[DFT-PBEsol] β-Si3N4(0001) with surface densities of 6.0 nm⁻² for NH2 and 6.0 nm⁻² for NH, band of the antisymmetric N-H stretch of weakly hydrogen-bonded NH2 bonded to Si (one mode per cell) at the reacting site before the step N-H* + SiH2I2 → N-SiH2I* + HI, 1.5 nm² cell (remark: not checked against measurements; rough, from few k-points): in-plane IR intensity per cell (x + y) = 36 km/mol
[r2SCAN+rVV10] Si(100)-(2×1), with one OH and one H on each dimer, and every OH on the same side of the row, band of the Mo-O stretch of O bonded to Mo and Si (mixed with the Si-O stretch of O bonded to Mo and Si; motion of the slab's own bonds; one mode per cell) at the reacting site after the step O-H* + MoO2Cl2 → O-MoO2Cl* + HCl, 1.2 nm² cell (remark: not checked against measurements; this method's intensities are noisy on Si and Ge, and weak ones by twofold or more; the product may have lower forms): out-of-plane IR intensity per cell = 0.4 km/mol
[rev-vdW-DF2] Q³ α-cristobalite SiO2(101) surface (4.9 SiOH nm⁻²), band of the O-H stretch of weakly hydrogen-bonded OH bonded to Si (one mode per cell) at the reacting site before the step O-H* + GaMe3 → O-GaMe2* + CH4, 1.6 nm² cell (remark: not checked against measurements): out-of-plane IR intensity per cell = 17 km/mol